DFT results

Within DFT (r2SCAN), the (10-10) trigonal SnSiGe2 surface (space group P-3m1) (7.1 Å film, hydrogen-capped) is found to have a film thickness t between the outermost non-hydrogen atom centers of 6.038 Å and a closest contact distance among atoms other than hydrogen of 2.337 Å. Within DFT (r2SCAN), the (111) cubic carbon surface (space group Fd-3m) (6.2 Å film, hydrogen-capped) is found to have a film thickness t between the outermost non-hydrogen atom centers of 4.588 Å and a closest contact distance among atoms other than hydrogen of 1.534 Å. the (110) tetragonal SiSn surface (space group P4322) (8.5 Å film, hydrogen-capped) was studied in DFT (PBEsol), where its film thickness t between the outermost non-hydrogen atom centers equals 6.728 Å and its closest contact distance among atoms other than hydrogen equals 2.364 Å. the (10-10) trigonal Sn2GeSi surface (space group P-3m1) (7.3 Å film, hydrogen-capped) was studied in DFT (r2SCAN), where its film thickness t between the outermost non-hydrogen atom centers equals 5.202 Å and its closest contact distance among atoms other than hydrogen equals 2.398 Å.